Calculations on ordered K0.5Na1.5O (R-3m, #166) with r²SCAN+rVV10 yield a total magnetic moment per atom of 0.00 μB/atom.
Calculations on AlZr4As (I422, #97) with DFT (r2SCAN) yield a total magnetic moment per atom of 0.00 μB/atom.
Calculations on V6SeS11 (P31m, #157) with hybrid DFT (HSE06) yield a theoretical band gap Eg of 0.27 eV.
Calculations on EuGe (Cmcm, #63) with r²SCAN+rVV10 yield a total magnetic moment per atom of 3.58 μB/atom.